DFT results

Q: What does LDA give for tetragonal BaSrHfSnO6 (space group I-4, #82)?
A: The effective mass of electrons is 0.38 m₀.

Q: What does PBE give for CaRh2O4 (space group Fd-3m)?
A: The effective mass of electrons is 1.02 m₀.

Q: What does r2SCAN give for monoclinic Ge2BiSbS5 (space group Cm, #8)?
A: The effective mass of electrons is 0.27 m₀.

Task: estimate the r²SCAN+D3(BJ) result for a sheet of hexagonal Sb2Ge3O9 (space group P63/m, #176) (1 layer).
Answer: effective mass of electrons 5.47 m₀

Task: estimate the PW91 result for KAuCl4 (space group I4/mcm).
Answer: effective mass of electrons 0.76 m₀

Task: estimate the PBE+D3(BJ) result for monoclinic HfSn3Se3S5 (space group Cm, #8).
Answer: effective mass of electrons 0.54 m₀

Q: What does PBE give for orthorhombic InAl2N3 (space group Cmc21, #36)?
A: The effective mass of electrons is 0.25 m₀.

Q: What does r2SCAN give for orthorhombic ordered Sc0.6Al0.2Ga0.2N (space group Cmcm, #63)?
A: The effective mass of electrons is 0.28 m₀.

Q: What does PBE give for monoclinic Ca4PAsI2 (space group C2/m, #12) (remark: doubtful)?
A: The effective mass of electrons is 0.48 m₀.

Task: estimate the PBE+D3(BJ) result for a sheet of rhombohedral cadmium chloride (space group R-3m, #166) (2 layers).
Answer: effective mass of electrons 0.42 m₀

Task: estimate the r²SCAN+D3(BJ) result for orthorhombic Mg2BiSb3O12 (space group Cmm2, #35).
Answer: effective mass of electrons 0.31 m₀

Q: What does PBE+D3(BJ) give for a sheet of β-InSe (space group P63/mmc) (1 layer)?
A: The effective mass of electrons is 0.18 m₀.

Q: What does r2SCAN give for Al3GaAs2Sb2 (space group P3m1)?
A: The effective mass of electrons is 0.11 m₀.

Q: What does rev-vdW-DF2 give for orthorhombic ordered Sc0.5In0.25Ga0.25N (space group Pmm2, #25)?
A: The effective mass of electrons is 0.49 m₀.

Q: What does r²SCAN+rVV10 give for a sheet of orthorhombic AgBiOCl2 (space group Cmcm, #63) (2 layers) (remark: doubtful: the cells may differ in a second way, such as a distortion that only some of them made, so their differences needn't come from the stated change)?
A: The effective mass of electrons is 0.54 m₀.

Task: estimate the GLLB-SC result for BiSbSe2Te (space group R3m).
Answer: effective mass of electrons 0.15 m₀

Task: estimate the PBEsol result for orthorhombic ordered Cd0.5Zn0.5Se0.25S0.75 (space group Fmm2, #42).
Answer: effective mass of electrons 0.12 m₀

Q: What does LDA give for BiSbScFeO6 (space group R3)?
A: The effective mass of electrons is 2.94 m₀.

Q: What does PBEsol give for rhombohedral Hf2CoAuSn2 (space group R3m, #160)?
A: The effective mass of electrons is 1.02 m₀.

Task: estimate the PBE+D3(BJ) result for a sheet of BiSbTe3 (space group C2/m) (1 layer).
Answer: effective mass of electrons 0.10 m₀

Task: estimate the rev-vdW-DF2 result for Ca12N4As3P (space group Pm).
Answer: effective mass of electrons 0.37 m₀

Q: What does PBE give for rhombohedral ordered Na0.5Li0.5TaO3 (space group R3, #146) (remark: doubtful)?
A: The effective mass of electrons is 0.90 m₀.

Task: estimate the PBEsol+D3 result for trigonal Ga3AlIn2N6 (space group P31m, #157).
Answer: effective mass of electrons 0.14 m₀

Q: What does PBE give for rhombohedral ordered K0.5Na0.5TaO3 (space group R3, #146)?
A: The effective mass of electrons is 2.93 m₀.